First-principles data

| Compound | Space group | System | Functional | Remark | Result |
|---|---|---|---|---|---|
| AuCuSnBi | P3m1, #156 | (11-20)-oriented surface, t_film = 8.7 Å | LDA | - | vacuum work function 4.65 eV |
| Ba2InTe4 | P2_1/m, #11 | neutral antisite Te on the In sublattice (Te_In), supercell size: 28 atoms | PBEsol | doubtful | electronic DOS in a window of about ±0.4 eV centered on the Fermi energy 0.135 states/eV per atom |
| Ga7Te10 | R32 | - | B1WC | - | theoretical max. energy gap near E_F 1.718 eV; theoretical energy gap between occupied and unoccupied states 1.718 eV |
| YSnSe2O | P4/nmm, #129 | neutral Se vacancy (V_Se) (4-fold site), 30-atom supercell, elemental reference states | rVV10 | - | defect formation energy 1.08 eV |